DFT results

Q: What does ωB97M-V//r2SCAN+rVV10 give for the reaction Hf(CF3COO)* + CF3COOH(g) → Hf(CF3COO)2* + H* (on O) at a top Hf atom (originally bonded to 6 O) on clean monoclinic HfO2(-111) surface (surface unit cell of 1.31 nm²) (remark: not checked against measurements; a state may be metastable)?
A: The reaction energy of ligand uptake is -2.12 eV.

Q: What does HSE06 on r2SCAN geometries give for the (0001) Shockley partial with b = 1/3⟨1-100⟩ and 30° character in hexagonal indium(III) nitride [P63mc, no. 186] (Burgers vector 1/3⟨1-100⟩, line along ⟨11-20⟩, glide plane (0001), core structure: glide set, unreconstructed, dipole array with cores 17 Å apart) (remark: this method missed its lab check; the cell has little or no gap, so it may not be converged; bands overlap or are partly filled)?
A: The energy of the highest occupied state above the bulk valence band maximum, taken over both cores, for a bulk band gap of 0.68 eV is 1.48 eV and the LUMO energy above the bulk valence-band edge, both cores considered, with a bulk bandgap of 0.68 eV is 1.48 eV.